compound  system  method  remark  Cu 2p3/2 binding energy (referenced to the Fermi level, calibrated to one measured line) [eV]  Cu 2p3/2 binding energy shift relative to the substrate peak [eV]
pristine Cu(100)  surface Cu atom (bonded to H and 8 Cu; level with the adsorbate-free surface's top heavy atom; one of 4 alike) beside the adsorbed product of the step H2O → OH* + H* (H2O dissociates at a bond to H), adsorbed at a surface density of 0.99 × 10¹⁴ per cm²  PBEsol ΔSCF on r2SCAN+rVV10 geometries  the product may have lower forms  932.63  -0.18